Simulation summary

Calculations on AgAlSnTe4 (space group I-4) with r2SCAN (remark: without LO-TO splitting) yield a highest-frequency Γ mode without LO–TO splitting of 311 cm^-1.